| Compound | Symmetry | Method | Remark | Result |
|---|---|---|---|---|
| LaNi2In2 | I4/mmm, no. 139 | r²SCAN+rVV10 | - | theoretical electronic band gap 0.0 eV |
| RhIr5 | Cmmm, no. 65 | r2SCAN | - | crystal density 20.86 g cm⁻³; decomposition energy ΔEd (compound minus competing phases) 1 meV atom⁻¹; atomization energy per atom 6.86 eV atom⁻¹; electronic density of states at the Fermi level N(EF) 0.89 per eV per atom |
| GaAl2Sb3 | Cc, no. 9 | derived from a search for surface states (r²SCAN) | may differ on a face or cut of like energy | semilocal Eg(surface)/Eg(bulk) 68 % |
| La3MnGaSe7 | P63, no. 173 | r²SCAN+rVV10 | - | shear modulus μ 26 GPa; E 66 GPa |